First-principles data

Sc4FeCo3, (100) film, about 9 Å thick ({110} on the underlying cubic axes), with Ir for the outermost Co | DFT (PBEsol) | theoretical VBM–CBM gap 0.00 eV
Sr4HgPb2 (R-3m), (11-20) surface, 8.5 Å film | PET-MAD-S 1.6 (machine-learned potential) | surface energy σ 0.60 J m⁻²
TiTa₂Mo (Immm) | MS-B86bl | electronic DOS in a window of about ±0.2 eV centered on the Fermi energy 1.100 states/eV per atom | Fermi velocity averaged over the Fermi surface 4.005 10⁵ m/s
GaAl2B2N5 (Imm2) | DFT (PBEsol) (remark: without LO-TO splitting) | top zone-centre optical mode 983 cm^-1
BeHg₃S₂Te₂ (Cm) | SCAN+rVV10 | theoretical VBM–CBM gap 0.00 eV
In₅Te₂Se₂S (11-20) surface (R3m), film 4.2 angstroms in thickness | DFT (PBEsol) | surface energy σ 0.23 J m⁻²
CsReF₆ (11-20) surface (R-3), film 12.1 angstroms in thickness | DFT (PBEsol) | workfunction 5.48 eV
Ni₈PtSi₃ (P-1), pair in the middle configuration | r2SCAN meta-GGA (remark: doubtful: the cells may differ in a second way, such as a distortion that only some of them made, so their differences needn't come from the stated change) | energy change ΔE on forming the pair from isolated defects -0.387 eV
Mn₅Te₆ (R-3) | PET-OMat-S (machine-learned potential) | E_f -0.18 eV atom⁻¹
CuAlF6 (R-3), neutral Al vacancy, 32-atom cell | PBEsol+DMFT | max. long-lived d moment (PM state) 1.792 μ_B | largest instantaneous d-electron local moment 1.840 μ_B
TiMo₆ (100) surface (Fmmm), film 7.8 angstroms in thickness | DFT (PBEsol) | surface energy σ 3.40 J m⁻²
ordered Cd₀.₁₂₅Zn₀.₈₇₅O (Pmm2), substitutional nitrogen on the oxygen site (site 1 of 5), 1-in-16 replacement | r2SCAN meta-GGA | total spin magnetic moment of the cell 1 μ_B | max. atomic spin moment m_s 0.436 μ_B
Sr₂In₂O₅ (100) surface (C2/m), film 4.8 angstroms in thickness | HSE06 hybrid DFT | theoretical smallest direct gap 3.010 eV
MoRhP (010) surface (Pnma), film 3.9 angstroms in thickness | r2SCAN meta-GGA | surface energy σ 2.25 J m⁻²
Cd₂Hg₂STe₃ (Pmm2), substitutional phosphorus on the tellurium site (site 1 of 3), 1-in-12 replacement | r2SCAN meta-GGA | substitutional energy 1.31 eV
In₂S₃ (010) surface (Fddd), film 8.0 angstroms in thickness | HSE06 hybrid DFT (remark: doubtful: this method may have relaxed the cell to another structure than the given one) | surface energy σ 0.27 J m⁻²
Rh4Sn5 (Fmmm), neutral Sn-on-Rh antisite (site 3 of 3), 36-atom cell, Rh-rich | r2SCAN meta-GGA | formation energy 2.87 eV
CsKLi₂Cd₂O₄ (Cm) | mBJ (remark: doubtful) | hole conductivity effective mass (directional harmonic mean) 2.496 m_0
Sc₂IrPt (110) surface (P4/mmm), film 9.1 angstroms in thickness | r2SCAN+SOC | workfunction 4.02 eV
Sn₆B₃O₉BrCl₂ (R3) | HSE06 hybrid DFT | conduction-band effective mass 0.91 m_0
Ti₄ZnGeC₂ (11-20) surface (P-6m2), film 4.6 angstroms in thickness | DFT (PBEsol) | workfunction 3.52 eV
ordered Hg₀.₅Zn₀.₅O (10-10) surface (R-3m), film 5.5 angstroms in thickness | HSE06 hybrid DFT | ionization potential (IP) 5.84 eV
CaRhSiN (P4/nmm) | r2SCAN meta-GGA | E_f -1.19 eV atom⁻¹
Sr₂Ca (110) surface (I4/mmm), film 14.5 angstroms in thickness | HSE06 hybrid DFT | workfunction 2.61 eV
CaRu2P2 (I4/mmm), neutral Ru vacancy, 25-atom cell | optB88-vdW | electronic DOS in a window of about ±0.4 eV centered on the Fermi energy 0.366 states/eV per atom
MnRuBiP₃ (Pm) | r2SCAN meta-GGA | E_f -0.13 eV atom⁻¹
Zr₂GaN (11-20) surface (R3m), film 6.4 angstroms in thickness | DFT (PBEsol) | workfunction 3.06 eV
CaAl₂Se₄, (100)-oriented film, thickness t ≈ 7 Å (ordered-cell indices), Te substitution at the outermost Se sites | HSE06 hybrid DFT | theoretical smallest direct gap 3.347 eV
Co₂AgCu (100) surface (I4/mmm), film 5.3 angstroms in thickness | DFT (PBEsol) | total magnetic moment per atom 0.93 μ_B/atom
Mg₂CdSe₂Te (100) surface (Cmc2₁), film 19.6 angstroms in thickness | HSEsol | theoretical smallest direct gap 2.883 eV
Pd₆Ge₂As (P31m), substitutional silicon on the germanium site, 1-in-12 replacement | HSE06 hybrid DFT | electronic DOS in a window of about ±0.4 eV centered on the Fermi energy 0.189 states/eV per atom
BaSrPtO₃ (100) surface (C2/m), film 19.4 angstroms in thickness | HSE06 hybrid DFT | theoretical smallest direct gap 2.057 eV